Simulation summary

AlCo₃Y₂Ge₄ (P-4m2) was studied in r²SCAN, where its DOS at EF equals 0.46 per eV per atom. In₁₅Mg₄Sr (P4/mmm) was studied in r²SCAN, where its DOS at EF equals 0.39 per eV per atom.